Calculated properties

| compound | symmetry | system | functional | remark | result | lab value |
|---|---|---|---|---|---|---|
| Ba₃P₁₄ | No. 5 | - | r²SCAN+rVV10 | - | ΔE vs. competing phases 90 meV/atom | - |
| C₂Tc₂U | No. 164 | - | r2SCAN | the magnetic order is undecided | largest atom-resolved magnetic moment 1.27 μB; μ_0M_s 0.30 T; abs(P(E_F)) 33 %; lowest energy among non-FM spin configurations, referenced to FM 2 meV per magnetic atom | - |
| PbCdO2F2 | Fdd2 | - | r2SCAN | - | volume 13.7 Å^3/atom | - |
| NH4CdCl3-type I₃PbRb | - | - | r²SCAN+rVV10 | - | ρ 5.28 g/cm^3; ΔE vs. competing phases -15 meV/atom; cohesive energy (E_coh) 2.81 eV per atom | - |
| InSe₆U₂ | No. 71 | - | r2SCAN | - | formation energy -1.14 eV per atom | - |
| ClRhSe | No. 164 | - | r²SCAN+rVV10 | - | calculated min. direct gap 1.56 eV | - |
| CdGeN2 | Pna21 | - | HSE06 | - | calculated E_gap 2.24 eV | - |
| Eu2PH2 | P-3m1 | - | r2SCAN | - | formation energy -0.92 eV per atom | - |
| CsMn₂P₂ | No. 139 | - | r2SCAN | - | calculated E_gap 0.00 eV | - |
| TaCo7P2 | I4/mmm | - | r2SCAN | - | ρ 9.55 g/cm^3; cohesive energy (E_coh) 5.05 eV per atom; electronic DOS g(E_F) 0.539 per eV per atom | - |
| Cl₄Cu₂Pd | No. 14 | - | r²SCAN+rVV10 | - | formation energy -0.66 eV per atom | - |
| TmHf5NiGe2 | Amm2 | - | r2SCAN | 4f moments left out | largest atom-resolved magnetic moment 0.13 μB; μ_0M_s 0.08 T; abs(P(E_F)) 23 %; lowest energy among non-FM spin configurations, referenced to FM 6 meV per magnetic atom | - |
| HLuOS | No. 129 | gap: HSE06 | the Bethe-Salpeter equation (on r²SCAN's bands) | - | lowest singlet exciton binding energy from the Bethe–Salpeter equation 0.338 eV; splitting between the lowest singlet and the first non-dark singlet 189 meV | - |
| NiP₄Si | No. 10 | - | r2SCAN | - | elastic shear modulus 79 GPa; elastic modulus (E) 196 GPa | - |
| Li5OBr3 | Pmm2 | - | PBE | - | calculated min. direct gap 3.49 eV | - |
| Cu₆LaSi₂ | No. 63 | NM calculation | r2SCAN | - | volume 15.2 Å^3/atom | - |
| Mg5Nb2Se4Cl8 | P-3m1 | - | r²SCAN+rVV10 | - | formation energy -1.78 eV per atom | - |
| cubic double perovskite Ba₂FeO₆Re | - | - | r2SCAN | - | net magnetic moment μ 0.30 μB per atom | saturation moment per atom 0.302 μB (double perovskite, polycrystal, at 6 T, low temperature, SQUID magnetometry) |
| Fe₃HfO₁₂Sr₄ | No. 148 | - | r²SCAN+U | - | calculated E_gap 0.40 eV | - |
| N₂ScTa | No. 194 | - | r2SCAN | - | volume 10.7 Å^3/atom | - |
| (P4S4)(NH3)2 | P1 | gap: HSE06, wavelength: 589, thickness: 500 | an independent-particle absorption spectrum (r²SCAN+D4, shifted to HSE06's gap) | - | calculated offset of the absorption edge above E_g 0.34 eV; difference in optical absorption threshold between polarizations 0.16 eV; absorption coefficient at 589 nm 0.00 per μm; photovoltaic efficiency limit for an absorber thickness of 500 nm 1.0 %; refractive index at 589 nm 2.24; refractive-index anisotropy at 589 nm 0.087 | - |
| Cl₃CrK | No. 9 | - | a study of an altermagnet's splitting in HSE06 (with r²SCAN+U's k-mesh correction) | - | average altermagnetic splitting ⟨ΔE⟩ from HSE06 0.076 eV | - |
| Mg₂O₄Si | No. 51 | - | r2SCAN | - | ε_∞ (r2SCAN) 2.86 | - |
| As₂Ba₃O₄ | No. 160 | - | HSE06 | - | calculated E_gap 1.70 eV | - |